DFT results

Be3HgTeS3 [R3m] by r2SCAN → volume 19 Å³ per atom
Ti4C3Bi [R-3m] by r2SCAN+SOC → volume 13 Å³ per atom
Zr3S2Se3Te [Cm] by rVV10 → volume 26 Å³ per atom
TaVSi [Pnma] by r2SCAN → volume 14 Å³ per atom
SrBi2ZrO6 [R3] by SevenNet-l3i5 (machine-learned potential) → volume 16 Å³ per atom
Mn2Fe4GeGa [Amm2] by HSE06 (remark: doubtful) → volume 14 Å³ per atom
Zn2CdHgAs8 [C222] by SOGGA → volume 22 Å³ per atom
Co2CuAgAl4 [C222] by HSEsol → volume 13 Å³ per atom